Q: What does WC give for the zirconium tantalum nitride ZrTaN (#129)?
A: The calculated energy band gap is 0.00 eV.